Calculated properties

r²SCAN on HSE06 geometries gives a complex of a Zr-on-Hf substitution and an Y-on-Hf substitution in baddeleyite-type HfO$_{2}$ (charge 0, spin 1/2, about C1 symmetry, nucleus: O with 2 Hf at 2.14 to 2.16 Å and 1 Y at 2.37 Å, with the most spin) (remark: in a test radical the isotropic part was over 25% off the all-electron value) a ¹⁷O isotropic hyperfine coupling constant of -75.9 MHz and a uniaxial hyperfine constant b of the oxygen-17 nucleus (A∥ = a + 2b) of -96.8 MHz.
PBEsol on HSE06 geometries predicts that a complex of a N-on-O substitution and a B-on-Mg substitution in B1 MgO (charge -1, spin 1/2, about Cs symmetry, nucleus: O with 6 Mg at 2.02 to 2.12 Å, 4.02 Å from the atom with the most spin) (remark: this charge is never the stable one) has a ¹⁷O isotropic hyperfine coupling constant of -14.1 MHz, a uniaxial hyperfine constant b of the oxygen-17 nucleus (A∥ = a + 2b) of -0.49 MHz, a ¹⁷O quadrupole coupling constant of 0.33 MHz and a net unpaired spin inside the atomic Voronoi polyhedron of 0.005 electrons.